Computed values

Task: estimate the HSE06 result for the (110) surface of TaRh2Al in P4/mmm (10.2 Å film) (remark: doubtful: it includes the strain energy of another functional's geometry).
Answer: E_surf 2.56 J/m²